Simulation summary

formula & space group & method & result \\
\hline
MgGa8Al2 & P-1 & r2SCAN meta-GGA & interband contribution to ε$_{2}$ at 3 eV 6.7; interband contribution to ε$_{2}$ at 5 eV 1.2 \\
hexagonal Mg$_{3}$PdGa$_{3}$Si$_{2}$ & P-62m, no. 189 & r2SCAN meta-GGA & interband contribution to ε$_{2}$ at 0.5 eV 5.4; interband contribution to ε$_{2}$ at 0.75 eV 21; interband contribution to ε$_{2}$ at 1 eV 40; interband contribution to ε$_{2}$ at 1.25 eV 31; interband contribution to ε$_{2}$ at 1.5 eV 34; interband contribution to ε$_{2}$ at 2 eV 34 \\
epsilon-Au$_{3}$In & - & r2SCAN meta-GGA & interband contribution to ε$_{2}$ at 3 eV 8.5; interband contribution to ε$_{2}$ at 5 eV 4.0 \\
cubic MnAgZn$_{2}$ & Fm-3m, no. 225 & r2SCAN meta-GGA & interband contribution to ε$_{2}$ at 0.5 eV 12; interband contribution to ε$_{2}$ at 0.75 eV 8.5; interband contribution to ε$_{2}$ at 1 eV 7.6; interband contribution to ε$_{2}$ at 1.25 eV 19; interband contribution to ε$_{2}$ at 1.5 eV 14; interband contribution to ε$_{2}$ at 2 eV 5.7 \\